{"compound": "WMo3Si8", "space_group": "C2/m, No. 12", "method": "SevenNet-l3i5 (machine-learned potential)", "lowest zone-center optical phonon frequency (negative if imaginary) [cm^-1]": 90.48}
{"compound": "RbLaCuO3", "space_group": "Imm2, No. 44", "method": "PW91", "lowest zone-center optical phonon frequency (negative if imaginary) [cm^-1]": -105.5}
{"compound": "anatase TiO2", "space_group": "I41/amd", "system": "at 2 GPa", "method": "DFT-PBEsol", "lowest zone-center optical phonon frequency (negative if imaginary) [cm^-1]": 145.6, "relative permittivity εr (electronic contribution, averaged over directions)": 6.710, "mean long-wavelength refractive index": 2.590, "optical birefringence (extraordinary minus ordinary)": -0.119, "experiment": "TiO2 (anatase, I41/amd) at ambient pressure: electronic permittivity = 6.25 (single crystal, from square of refractive index), refractive index = 2.6 (at 589 nm, natural mineral), size of the birefringence = 0.073 (at 589 nm)"}
{"compound": "SnSiN2O", "space_group": "Cc, No. 9", "method": "DFT-PBE", "lowest zone-center optical phonon frequency (negative if imaginary) [cm^-1]": 114.3, "relative permittivity εr (electronic contribution, averaged over directions)": 4.077, "mean long-wavelength refractive index": 2.019}